rev-vdW-DF2 gives the band of the symmetric N-H stretch of NH2 bonded to Si (one mode per cell) at the reacting site before the step N-H* + N-Hf(NH2)3* → (N)2Hf(NH2)2* + NH3 (earlier: HfCl4 binds at N-H and loses Cl as HCl, then NH3 replaces the grafted group's Cl with NH2, releasing HCl (three times)) on β-Si₃N₄(0001) surface terminated with 6.0 NH₂ and 6.0 NH per nm² (1.5 nm² cell) a mean length of the stretching bonds of 1.024 Å. PBEsol gives the band of the O-H stretch of hydrogen-bonded OH bonded to Si (the higher in wavenumber of 2 such; 2 modes per cell) at the reacting site before the step O-H* + (O)2Hf(C5H5)(NMe2)* → (O)3Hf(C5H5)* + HNMe2 (earlier: HfCp(NMe2)3 binds at O-H and loses NMe2 as HNMe2, then the grafted group loses NMe2 as HNMe2 to another O-H) on amorphous SiO₂ with 4.1 OH/nm² (1.5 nm² cell) (remark: one small patch, and a learned potential made the glass) a mean length of the stretching bonds of 0.990 Å. PBEsol gives the band of the Ge-O stretch of O bonded to Ge and Mo (one mode per cell) at the reacting site after the step MoO2Cl* → MoO2* + Cl* (earlier: MoO2Cl2 dissociates at its bond to Cl) on unpassivated Ge(100) reconstructed into asymmetric dimers with p(2×2) periodicity (1.3 nm² cell) (remark: the product may have lower forms) a mean length of the stretching bonds of 1.887 Å. PBEsol predicts that the band of the Si-O stretch of OH bonded to Si (mixed with the bend of OH bonded to Si; motion of the slab's own bonds; 5 modes per cell) at the reacting site after the step O-H* + HfCl4 → O-HfCl3* + HCl on silicon (111) surface terminated with one OH group per outermost atom (1.2 nm² cell) (remark: an idealized termination; the product may have lower forms) has a mean length of the stretching bonds of 1.667 Å. PBEsol predicts that the band of the C-H stretch of CH2 bonded to two Mo and O (the lower in wavenumber of 2 such; one mode per cell) at the reacting site after the step OMe* → H2C=O* + H* (earlier: OMe is adsorbed alone) on bare Mo(110) (1.1 nm² cell) (remark: the product may have lower forms) has a mean length of the stretching bonds of 1.168 Å. r2SCAN+rVV10 predicts that the band of the Mo-O stretch of O bonded to Ga and Mo (the higher in wavenumber of 2 such; one mode per cell) at the reacting site after the step O-MoO2Cl* + H2O → O-MoO2(OH)* + HCl (earlier: MoO2Cl2 binds at O-H and loses Cl as HCl) on amorphous InGaZnO₄ with 6.9 OH/nm² (1.2 nm² cell) (remark: one small patch, and a learned potential made the glass; the product may have lower forms) has a mean length of the stretching bonds of 1.735 Å and a Cartesian force constant between the bond's two atoms (along the bond) of 39.7 eV/Å². r2SCAN+rVV10 gives the band of the C-C stretch of CH bonded to two C and Ru (mixed with the bend of CH bonded to two C and Ru; the highest in wavenumber of 4 such; 2 modes per cell) at the reacting site after the step RuCp2 → Ru(C5H5)* + C5H5* on Ru(0001) with hcp-site O at one-quarter-monolayer coverage in a (2×2) arrangement (1.0 nm² cell) (remark: the product may have lower forms) a mean length of the stretching bonds of 1.430 Å, a Cartesian force constant between the bond's two atoms (along the bond) of 27.6 eV/Å² and a share of the named motion in the band of 76 %. PBEsol predicts that the band of the C-O stretch of CO bonded to Mo (the lower in wavenumber of 2 such; 4 modes per cell) at the reacting site after the step Mo(CO)6 → Mo(CO)5* + CO* on bare Al(111) (1.1 nm² cell) (remark: the product may have lower forms) has a mean length of the stretching bonds of 1.158 Å. r2SCAN+rVV10 predicts that the band of the Hf-O stretch of OH bonded to two Hf (mixed with the antisymmetric Hf-O stretch of O bonded to three Hf; bend of OH bonded to two Hf; one mode per cell) at the reacting site before the step O-H* + (O)2HfCl2* → (O)3HfCl* + HCl (earlier: HfCl4 binds at O-H and loses Cl as HCl, then the grafted group loses Cl as HCl to another O-H; one surface proton had also moved) on hydroxylated m-HfO₂(001) with 7.6 bridging OH/nm² (1.1 nm² cell) has a mean length of the stretching bonds of 2.116 Å and a Cartesian force constant between the bond's two atoms (along the bond) of 6.5 eV/Å². r2SCAN+rVV10 gives the band of the C-H stretch of CH bonded to two C, Ir and Pt (2 modes per cell) at the reacting site after the step Pt(MeCp)Me3 → C9H15Pt* + H* (Pt(MeCp)Me3 dissociates at a C-H bond of the ring's methyl) on clean Ir(111) surface (1.0 nm² cell) (remark: the product may have lower forms) a mean length of the stretching bonds of 1.086 Å and a Cartesian force constant between the bond's two atoms (along the bond) of 32.4 eV/Å². PBEsol gives the band of the Si-N stretch of NH bonded to Al and Si (mixed with the skeletal bend at Si bonded to three C and N; one mode per cell) at the reacting site after the step N-H* + SiMe3(NMe2) → N-SiMe3* + HNMe2 on AlN(101̄0) with 1 ML NH₂ atop surface Al and 1 ML H atop surface N (one per site) (0.9 nm² cell) (remark: the product may have lower forms) a mean length of the stretching bonds of 1.746 Å.